NbVIr₁₀ in C2/m; vdW-DF-cx (remark: doubtful: it includes the strain energy of another functional's geometry); heat of formation: -0.36 eV per atom
CoNi₃Cu₄ in Cmm2; r²SCAN+rVV10; heat of formation: 0.09 eV per atom
Mg₆Pt₈ZnCd in Cmmm; MACE-MPA-0 (machine-learned potential); heat of formation: -0.76 eV per atom
Bi2SbSe4 in Imma; DFT (LDA); heat of formation: -0.21 eV per atom
CoNiAl₂ in Amm2; PET-OMat-S (machine-learned potential); heat of formation: -0.37 eV per atom
In₅P₂Bi₂Sb in C2; PBEsol+D3 (remark: doubtful: it includes the strain energy of another functional's geometry); heat of formation: -0.04 eV per atom
TaRuCoAl in Pmmm; PET-OMat-S (machine-learned potential); heat of formation: -0.47 eV per atom
C16H8F2N2Te2 in P21/c; SevenNet-l3i5 (machine-learned potential) (remark: doubtful: it includes the strain energy of another functional's geometry); heat of formation: -0.09 eV per atom